Simulation summary

Task: estimate the r²SCAN result for the Ga_Sn–Ga_Sn pair in alpha-tin monoxide.
Answer: transition level above valence band (+2/0) 0.03 eV and transition level above valence band (0/-2) 0.36 eV

Q: What does r2SCAN+rVV10 give for the (110) surface of MgSn3Te4 (P4/mmm) (ending in MgSn3Te4 over MgSn3Te4)?
A: The surface energy is 0.31 J/m².

Task: estimate the r²SCAN result for Si on C's site next to Sn on C's site in C (Fd-3m).
Answer: transition level above valence band (+2/+1) 0.80 eV and transition level above valence band (+1/0) 1.02 eV

Q: What does r²SCAN give for Ba2CaWN4(101) surface (Fddd) (terminated by Ba over Ca, from the bulk band edges)?
A: The electron affinity is -0.22 eV.

Q: What does r²SCAN give for the neutral point defect V_Mn in YMn6Ge6 (P6/mmm) (Mn-rich limit)?
A: The formation energy is 1.56 eV.

Task: estimate the r²SCAN result for the neutral point defect V_O in G-lanthanum disilicate (P21/c) (4e site (0.33, 0.58, 0.57), under O-rich conditions).
Answer: formation energy 5.40 eV

Q: What does r2SCAN+rVV10 give for Li(O2)4(01-12) surface (R-3m) (terminated by 2 O over 2 O and Li)?
A: The surface energy is 0.40 J/m².

Task: estimate the RPA+ on r2SCAN's orbitals result for Br_i diffusion in polar orthorhombic hafnium oxide (q=+1) (remark: this method missed its lab check).
Answer: migration barrier (along [1 0 0]) 1.27 eV

Task: estimate the r2SCAN+rVV10 result for C12H36AgBiI12N4(001) surface (P-1) (terminated by I over I and H).
Answer: surface energy 0.17 J/m²

Task: estimate the r2SCAN+rVV10 with HSE06 band edges result for S on Cl's site in C13H11ClCuN3 (Cmc21) (in equilibrium with the phases into which the crystal would decompose) (remark: further charges may be stable).
Answer: formation energy with Fermi level at valence band top (charge 0) -0.02 eV and formation energy with Fermi level at valence band top (charge -1) 1.69 eV

Task: estimate the r2SCAN+rVV10 with HSE06 band edges result for Bi-site vanadium in Bi2Se2S (R3m) (3a position (0, 0, 0.2), optimal growth conditions for forming this defect).
Answer: formation energy with Fermi level at valence band top (charge +2) 0.03 eV, formation energy with Fermi level at valence band top (charge +1) 0.48 eV, formation energy with Fermi level at valence band top (charge 0) 0.94 eV and formation energy with Fermi level at valence band top (charge -1) 1.88 eV

Task: estimate the r2SCAN+rVV10 result for YAl3Cl12(10-12) surface (P3112) (terminated by Cl over Cl and 2 Cl, from the bulk band edges).
Answer: electron affinity 3.68 eV

Q: What does r2SCAN with HSE06 band edges give for the point defect N_O in La3CuO2S3 (Pnma) (growth environment most conducive to this defect, lattice site 4c (0.23, 0.25, 0.99)) (remark: further charges may be stable)?
A: The formation energy with Fermi level in mid gap is 2.10 eV.

Q: What does r2SCAN+rVV10 give for carbon dioxide (P42/mnm)?
A: The nearest neighbours (C–O) is 1.16 Å.

Q: What does r2SCAN+U give for the (110) surface of rutile MnF2 (P42/mnm) (ending in F over Mn2F2)?
A: The surface energy is 0.57 J/m².

Q: What does r2SCAN+rVV10 with HSE06 band edges give for the point defect Se_Te in InGa2Te3 (C2/m) (4i, frac. coords. 0.47 0 0.68, growth conditions minimizing the defect's E_form)?
A: The formation energy with Fermi level at valence band top (charge 0) is 0.11 eV and the formation energy with Fermi level at valence band top (charge -1) is 2.01 eV.